[r²SCAN] monoclinic Ag3 Bi2 Cu1 O6 (Pc): mean electron mass = 1.86 electron masses